transition-state theory on ωB97M-V//r2SCAN+rVV10 gives the reaction O-H* + HfCl4 → O-HfCl3* + HCl at a full inhibitor layer of acetylacetone (enol) (bound by Hacac + OH* → C5H7O2* + H2O; 3.1 per nm²) on a-Ta$_2$O$_5$ with an OH site density of 4.7 sites/nm² (1.27 nm² cell, gas at 10 Pa) (remark: not checked against measurements; one patch of a glass that a learned potential made; the slab has a lower form; with estimated vibrations) a log10 of the net rate per site in s⁻¹, ignoring competing reactions (150 °C) of 2.8, a log10 of the net rate per site in s⁻¹, ignoring competing reactions (250 °C) of 4.0 and a log10 of the net rate per site in s⁻¹, ignoring competing reactions (350 °C) of 4.1.

transition-state theory on rev-vdW-DF2//r2SCAN+rVV10 predicts that the reaction CH3O3S* → CH3O2S* + O* at a full inhibitor layer of methanesulfonic acid (bound by MeSO3H → CH3SO3* + ½ H2; 5.7 per nm²) on Ru(0001) (clean surface) (1.57 nm² cell) (remark: r2SCAN+rVV10 missed its lab check on layers' densities and losses; faster ways of decomposing weren't searched; the product can fall back, so it assumes a further step that takes 1 s; the products may lie far above their lowest places; with estimated vibrations) has a log10 of the net rate per site in s⁻¹, ignoring competing reactions (150 °C) of -14.1, a log10 of the net rate per site in s⁻¹, ignoring competing reactions (250 °C) of -11.4, a log10 of the net rate per site in s⁻¹, ignoring competing reactions (350 °C) of -9.6 and a log10 of the net rate per site in s⁻¹, ignoring competing reactions (450 °C) of -8.2.